r2SCAN+rVV10 gives fluorinated bixbyite In$_{2}$O$_{3}$(111) with 3.4 bridging F/nm², after substituting 2 F for each of 1.1 O/nm² (1.78 nm² cell) (remark: from a provisional projection) an average ICOHP of intact back bonds to F and O before modification, for surface In that bonds to 1 added F of -3.50 eV and a mean back-bond ICOHP after the modification step for surface indium bearing 1 added F (intact bonds to fluorine and oxygen only) of -3.54 eV.

r2SCAN+rVV10 gives a rearranged form of fluorinated monoclinic HfO2(-111), with F, after replacing 0.8 O per nm² by 2 F each (1.31 nm² cell) (remark: a rebuilt layer, which a real surface needn't reach; from a provisional projection) an average ICOHP of intact back bonds to F and O before modification, for surface Hf that bonds to 1 added F of -4.14 eV and a mean back-bond ICOHP after the modification step for surface hafnium bearing 1 added F (intact bonds to fluorine and oxygen only) of -4.22 eV.

r2SCAN+rVV10 predicts that the fluorinated (111) face of MgO with 13.1 bridging fluorine atoms per square nanometer, after exchange of 3.3 oxygen atoms per square nanometer for 2 F each (0.92 nm² cell) (remark: a rebuilt layer, which a real surface needn't reach; from a provisional projection) has an average ICOHP of intact back bonds to F and O before modification, for surface Mg that bonds to 1 added F of -1.36 eV and a mean back-bond ICOHP after the modification step for surface magnesium bearing 1 added F (intact bonds to fluorine and oxygen only) of -1.39 eV.

r2SCAN+rVV10 predicts that the fluorinated wurtzite ZnO(0001) surface with an initial bridging F coverage of 5.6 nm⁻² and 0.9 O atoms per nm² each replaced by 2 F atoms (1.08 nm² cell) (remark: a rebuilt layer, which a real surface needn't reach; from a provisional projection; the polar slab has an unscreened field) has an average ICOHP of intact back bonds to F and O before modification, for surface Zn that bonds to 1 added F of -1.73 eV and a mean back-bond ICOHP after the modification step for surface zinc bearing 1 added F (intact bonds to fluorine and oxygen only) of -1.71 eV.